Calculated properties

Within harmonic transition-state theory on RPBE//rev-vdW-DF2, cyclo[CH₂CH₂CH₂CH₂CH₂]* → cyclo[CH₂CH₂CH₂CH₂CH]* + H* on Mo(111) is found to have a log10 of the backward rate constant in s⁻¹ (300 °C, per site at unit coverages) of 7.3 and a log10 of the reaction probability per collision from the gas (300 °C) of -10.5.
the reaction Mo(CH3C(CH2)(CH3)N)((CH3)3CN)(N(CH3)2)2* → Mo((CH3)3CN)(N(CH3)2)2* + CH3C(CH2)(CH3)N* on Si-terminated tetragonal MoSi2(112) was studied in harmonic transition-state theory on rev-vdW-DF2 (remark: this method missed its lab check on barriers; the surface itself rearranges; the barrier may be far too high, as the path may not begin at the reactant's lowest pose), where its log10 of the backward rate constant in s⁻¹ (300 °C, per site at unit coverages) equals -16.5.
Within harmonic transition-state theory on RPBE//rev-vdW-DF2, Al(C₂H₅)₂Br* → Al(C₂H₅)₂* + Br* on the Al-terminated Al₃Ti(110) surface (remark: only an estimate, as no saddle converged; a reactant or product has no intact minimum) is found to have a log10 of the backward rate constant in s⁻¹ (300 °C, per site at unit coverages) of 10.2.
Within harmonic transition-state theory on RPBE//rev-vdW-DF2, the reaction NH3* + O* → NH2* + OH* on Rh(111) is found to have a log10 of the backward rate constant in s⁻¹ (300 °C, per site at unit coverages) of 9.2.
Within harmonic transition-state theory on RPBE//rev-vdW-DF2, the reaction CHOH* → COH* + H* on Sc/Si-terminated ScSi(010) (axes c < a < b) (remark: the program warned about an electronic state) is found to have a log10 of the backward rate constant in s⁻¹ (300 °C, per site at unit coverages) of 4.6.
the reaction MoO2(NH2)Cl* → MoO2(NH)Cl* + H* on Mo/N-terminated β-Mo2N(001) was studied in harmonic transition-state theory on RPBE//rev-vdW-DF2 (remark: the program warned about an electronic state), where its log10 of the backward rate constant in s⁻¹ (300 °C, per site at unit coverages) equals 3.7.
*CH₂CH₂I → *CH₂ICH + *H over Ru(0001) was studied in harmonic transition-state theory on optB88-vdW//rev-vdW-DF2 (remark: the same calculation in rev-vdW-DF2 missed its lab check on barriers; only an estimate, as no saddle converged; a reactant or product has no intact minimum), where its log10 of the backward rate constant in s⁻¹ (300 °C, per site at unit coverages) equals 10.3.
the reaction Ta(CH2)(CH3)2Cl2* → Ta(CH3)2Cl2* + CH2* on Si-terminated TaSi2(10-12) was studied in harmonic transition-state theory on rev-vdW-DF2 (remark: this method missed its lab check on barriers; the surface itself rearranges; the barrier may be far too high, as the path may not begin at the reactant's lowest pose), where its log10 of the backward rate constant in s⁻¹ (300 °C, per site at unit coverages) equals 2.7.
Within harmonic transition-state theory on rev-vdW-DF2, SiH₂I* dissociation to SiH₂* and I* on C54-phase TiSi₂(131) with mixed Si/Ti termination (indexed with a < b < c) (remark: this method missed its lab check on barriers; no saddle was found on the path) is found to have a log10 of the backward rate constant in s⁻¹ (300 °C, per site at unit coverages) of 7.2.
the reaction Ru(tmm)(CO)3* → Ru(CO)3* + tmm* on Ru/Si-terminated CsCl-type RuSi(110) (tmm: trimethylenemethane) was studied in harmonic transition-state theory on RPBE//rev-vdW-DF2 (remark: the saddle is mainly another motion than the bond's breaking), where its log10 of the backward rate constant in s⁻¹ (300 °C, per site at unit coverages) equals -14.4 and its log10 of the reaction probability per collision from the gas (300 °C) equals -27.7.
the reaction Al(C2H5)2* + TiCpCl3* → Al(C2H5)2Cl* + TiCpCl2* on Al-terminated γ-TiAl(110) was studied in harmonic transition-state theory on optB88-vdW//rev-vdW-DF2 (remark: the same calculation in rev-vdW-DF2 missed its lab check on barriers; the program warned about an electronic state; only an estimate, as no saddle converged; a reactant or product has no intact minimum), where its log10 of the backward rate constant in s⁻¹ (300 °C, per site at unit coverages) equals 0.4.
O–Si bond cleavage in SiO* to form O* and Si* on Ni-terminated δ-Ni₂Si(100) (axis convention b < a < c) was studied in harmonic transition-state theory on optB88-vdW//rev-vdW-DF2 (remark: the same calculation in rev-vdW-DF2 missed its lab check on barriers; the surface itself rearranges), where its log10 of the backward rate constant in s⁻¹ (300 °C, per site at unit coverages) equals 8.0.
Cl* + Si₃H₈* → HCl* + SiH₃SiH₂SiH₂* on Si-terminated CoSi₂(111) was studied in harmonic transition-state theory on RPBE//rev-vdW-DF2 (remark: a pose with a barely broken bond is lower; a lower path, on which other bonds change too, may exist; DFT didn't follow the whole path), where its log10 of the backward rate constant in s⁻¹ (300 °C, per site at unit coverages) equals 2.7.